Simulation summary

With r²SCAN, we obtain for CaY3C6 (space group R3c) a calculated density of 4.38 g/cm^3, an energy above the lowest-energy combination of other phases of 103 meV per atom, a cohesive energy per atom of 6.33 eV/atom and an electronic DOS g(EF) of 0.39 per eV per atom.
Calculations on Y3BiN2 (space group P6_3/mmc, hexagonal) with a learned potential yield an energy difference E(lowest other structure found) − E(crystal) with both relaxed by an ML potential instead of DFT of -54 meV per atom.
With Meep, on r2SCAN with the gap of HSE06, we obtain for Ta2VIr3Ge3 (space group Imm2, orthorhombic) a wire-grid extinction ratio (ER) at λ = 365 nm of 56.7 dB and a pass-axis transmittance of the wire grid at 365 nm of 58 %.
Calculations on In3AsS2 (space group Immm) with r²SCAN yield a calculated density of 5.96 g/cm^3, an energy above the lowest-energy combination of other phases of 109 meV per atom, a cohesive energy per atom of 3.14 eV/atom and an electronic DOS g(EF) of 0.25 per eV per atom.
Calculations on HfTi2O6 (space group P21/c) (no spin) with HSE06 yield an average volume per atom of 10.3 A^3/atom.
With derived from harmonic phonons (r2SCAN+U, with PBEsol+U's Born charges), we obtain for Li2CrVO4 (space group P2/m) a harmonic volumetric heat capacity at 298 K (r2SCAN+U) of 3.49 MJ/(m³·K).
With r2SCAN, of the electrons alone, at long wavelengths, we obtain for NaSbSe2 (space group R-3m, rhombohedral) an optical anisotropy Δn of 1.100 and a n of 3.261.
With AMSET without the carriers' screening of phonons (r2SCAN's bands fitted to HSE06's, with spin-orbit coupling), we obtain for Co3RhSn3Ge3Te6 (space group R-3, rhombohedral) a relative contribution of polar optical phonons to electron scattering in the pure crystal at room temperature of 90 %, an AMSET n-type PF_best/PF_worst at room temperature and the optimal doping for the best axis of 1.2, an n-type PF_max at room temperature (AMSET, best axis) of 31.4 μW/(cm K²), an AMSET n-type conductivity at room temperature for n = 10¹⁹ cm⁻³ of 43 S/cm and an electron drift mobility μ computed using AMSET at a carrier density of 10¹⁹ cm⁻³ and 300 K of 27 cm²/Vs.
With r2SCAN+U, we obtain for Sm2Gd2Cu2TiO10 (space group P2_1/c, monoclinic) an E_f of -3.04 eV/atom.
Calculations on Li13Ni6Ge5O21F3 (space group Cm, monoclinic) with r²SCAN yield a shear modulus of 81 GPa and a modulus of elasticity of 201 GPa.
With PBEsol+U, we obtain for K6MnZrTiO4F8 (space group C2/m, monoclinic) an optical dielectric constant of 3.00, a frequency of the lowest-lying optic mode at the zone centre of 16 cm^-1, a maximum zone-center phonon frequency with LO-TO splitting of 781 cm^-1, a largest principal Born effective charge of Zr of 7.71 e and a maximum refractive index n over all polarization directions of 1.82.
With r2SCAN+rVV10, we obtain for ZnIn3N4 (space group P-43m, cubic) a calculated density of 6.66 g/cm^3, an energy above the lowest-energy combination of other phases of 179 meV per atom, a cohesive energy per atom of 3.55 eV/atom and an electronic DOS g(EF) of 0.39 per eV per atom.